Calculated properties

tetrataenite (FeNi) was studied in EAM (force field) (remark: doubtful: the cell and its end members may not have kept one structure), where its enthalpy of mixing ΔH_mix with respect to pure Fm-3m nickel and Fm-3m iron equals -5.284 meV/atom.